Y3Mg9Pd2 (Immm, no. 71) by r²SCAN → free-carrier plasma frequency 3.39 eV, root-mean-square Fermi velocity 3.68 ×10⁵ m/s, electrical resistivity times electron MFP 17.7 ×10⁻¹⁶ Ω m², ħω_p,min 3.26 eV, largest principal value of ωp 3.60 eV, ρλ product along the best axis 14.6 ×10⁻¹⁶ Ω m²
CsTlNiF6 (Imma) by r2SCAN+U → largest sphere-integrated spin magnetic moment 1.73 Bohr magnetons, average spin splitting within 1 eV below the valence band maximum 0.017 eV, avg. spin splitting (CBM to CBM + 1 eV) 0.027 eV, min E(other magnetic orders) − min E(altermagnetic orders) 0.8 meV per magnetic atom
La5AlS4 (I4/m, no. 87) by HSE → calculated VBM–CBM gap 0.00 eV
AlGeSe (R-3m) by r2SCAN+rVV10 → ΔEf -0.58 eV/atom
Rh6Zn5Sb (Immm) by r²SCAN → number of electrons in occupied 5p states per Sb atom 3.3, centre of gravity of the occupied Sb 5p states with respect to the Fermi energy -5.19 eV
MnRh2O4 (Fd-3m, no. 227) by r2SCAN+U → mean Mn Bader volume 12.5 Å3, mean Rh Bader volume 11.8 Å3, mean O Bader volume 11.1 Å3
Sc8Ru2Ag (Imm2, no. 44) by r²SCAN → modulus of rigidity 25.0 GPa, E-modulus 68.2 GPa, Poisson's ratio σ 0.36, calculated density 4.87 g/cm^3, bulk modulus B 82.7 GPa, universal anisotropy 0.51
sodium cobalt phosphate (NaCoPO4) (P21/c, no. 14) by r2SCAN+U → distance to the convex hull 8 meV/atom, calculated density 3.04 g/cm^3